β-silicon nitride, interstitial H atom, total magnetic moment 1 μB for q = 0 and 0 μB for q = -1, metastable configuration at q = 0; DD-r²SCAN (remark: one charge is never the lowest (negative U)); offset ΔQ of the potential energy curve minima for charge states 0 and -1 1.66 amu^½ Å; ΔR_max between charge states 0 and -1 0.30 angstrom
m-hafnium oxide, Na incorporated on the Hf sublattice, total magnetic moment 2 μB for q = +1 and 1 μB for q = 0; HSE (remark: the same atoms are lower as another defect); offset ΔQ of the potential energy curve minima for charge states +1 and 0 4.71 amu^½ Å; ΔR_max between charge states +1 and 0 0.59 angstrom
4H-silicon carbide, F incorporated on the C sublattice, cubic-like C lattice site (k), N↑ − N↓ = 1 at charge 0 and 0 at charge -1 (moments in μB), local-minimum but not lowest-energy structure at charge -1; DD-r²SCAN; offset ΔQ of the potential energy curve minima for charge states 0 and -1 1.20 amu^½ Å; ΔR_max between charge states 0 and -1 0.16 angstrom
silicon, Fe substitutional, total magnetic moment 3 μB for q = +1 and 4 μB for q = 0; HISS (remark: a lower electronic state was found; the spin is unsure); offset ΔQ of the potential energy curve minima for charge states +1 and 0 1.19 amu^½ Å; ΔR_max between charge states +1 and 0 0.09 angstrom